Computed values

Compound & Case & Functional & Remark & Result \\
\hline
TiN (100), bare & MoCl5 adsorbed on a full inhibitor layer of diethyl disulfide (bound by Et2S2 → 2 C2H5S*; 2.8 per nm²), less one molecule per cell,, 1.78 nm² cell, gas at 10 Pa & transition-state theory on r2SCAN+rVV10 & not checked against measurements; the adsorbed precursor is ionized, so this holds only at about one per cell; with estimated vibrations & log10(equilibrium coverage) of the molecularly adsorbed species at 400 °C, as a fraction of sites and with reactions neglected 0.0 \\
a-HfO$_2$ surface covered with fluorine at 6.7 atoms/nm² & MoO2Cl2 adsorbed on a full inhibitor layer of butanethiol (bound by BuSH + F* → C4H9S* + HF; 4.2 per nm²), less one molecule per cell,, 1.19 nm² cell & rev-vdW-DF2//r2SCAN+rVV10 & not checked against measurements; one patch of a glass that a learned potential made; the slab has a lower form & E$_{ads}$ of the molecule (negative = bound) -0.82 eV \\
β-Si$_3$N$_4$(0001) functionalized with Si-H (6.0 nm⁻²) and NH (6.0 nm⁻²) & reaction Si-H* + Ru(EtCp)2 → Si-Ru(EtCp)* + EtCpH (Ru(EtCp)2 = bis(ethylcyclopentadienyl)ruthenium), 1.50 nm² cell, gas at 10 Pa & transition-state theory on r2SCAN+rVV10 & this method missed its lab check on sticking probabilities & E$_a$(from adsorbed state, 250 °C) in the Arrhenius rate law 2.63 eV; log10 of the prefactor of the reaction from the adsorbed state in s⁻¹ at 250 °C 12.6; log10(k/s⁻¹) from the adsorbed state at 250 °C -12.8; log10 of the rate constant of the reverse reaction in s⁻¹ at 250 °C 8.7; log10 of the reaction probability at 250 °C -24.0 \\
pristine Mo(110) & reaction Si(NCO)4 → Si(NCO)3* + NCO* at a full inhibitor layer of aniline (bound by aniline → C6H6N* + ½ H2; 2.6 per nm²), less one molecule per cell,, 1.54 nm² cell & optB88-vdW//r2SCAN+rVV10 & not checked against measurements & apparent barrier (transition state vs. separated reactants) -2.78 eV; ΔE$_{TS}$ = E$_{TS}$(with inhibitor) − E$_{TS}$(without inhibitor), best site on each surface 0.66 eV; reaction energy before product desorption, relative to the separated reactants -2.88 eV \\
pristine Co(0001) & reaction Ru(cymene)(chd) → Ru(cymene)* + chd* (Ru(cymene)(chd) = (1,3-cyclohexadiene)(p-cymene)ruthenium), 1.47 nm² cell, gas at 10 Pa & transition-state theory on r2SCAN+rVV10 & this method missed its lab check on sticking probabilities; a lower, reacted state exists & E$_a$(from adsorbed state, 250 °C) in the Arrhenius rate law 1.03 eV; log10 of the prefactor of the reaction from the adsorbed state in s⁻¹ at 250 °C 13.8; log10(k/s⁻¹) from the adsorbed state at 250 °C 3.9; log10 of the rate constant of the reverse reaction in s⁻¹ at 250 °C -12.5; log10 of the reaction probability at 250 °C -0.4 \\
a-SiO$_2$ with an OH site density of 4.1 sites/nm² & reaction Ru(PhEt)(Et-chd) → Ru(PhEt)* + Et-chd (Ru(PhEt)(Et-chd) = (1-ethyl-1,4-cyclohexadiene)(ethylbenzene)ruthenium) at a full inhibitor layer of (dimethylamino)trimethylsilane (bound by SiMe3(NMe2) + H* → SiC3H9* + C2H7N; 2.8 per nm²), less one molecule per cell,, 1.45 nm² cell & ωB97M-V//r2SCAN+rVV10 & not checked against measurements; from a constrained structure, not a true saddle; one patch of a glass that a learned potential made; the constraint may raise the top; the slab has a lower form; the true top may be higher & apparent barrier (transition state vs. separated reactants) 1.72 eV; activation barrier from the adsorbed state 2.69 eV; ΔE$_{TS}$ = E$_{TS}$(with inhibitor) − E$_{TS}$(without inhibitor), best site on each surface 1.33 eV \\
pristine Cu(111) & reaction [C4H9S]* + TiBr4 → Br* + [C4H9S]TiBr3 at a full inhibitor layer of butanethiol (bound by BuSH → C4H9S* + ½ H2; 6.1 per nm²), 1.48 nm² cell, gas at 10 Pa & transition-state theory on r2SCAN+rVV10 & not checked against measurements; an inhibitor lifts off the surface, over an unknown barrier; from a constrained structure, not a true saddle; includes a rearrangement of the surface; the top may be a constrained point on the way into the layer; with estimated vibrations & log10 of the prefactor of the reaction from the adsorbed state in s⁻¹ at 400 °C 12.7; log10(k/s⁻¹) from the adsorbed state at 400 °C -12.3 \\
pristine Ru(0001) & reaction C8H20NSi* → CH2* + C7H18NSi* at a full inhibitor layer of butyl(dimethylamino)dimethylsilane (bound by SiMe2(nBu)(NMe2) → SiC8H20N* + ½ H2; 1.9 per nm²), 1.57 nm² cell & optB88-vdW//r2SCAN+rVV10 & r2SCAN+rVV10 missed its lab check on layers' densities and losses & barrier height 0.34 eV \\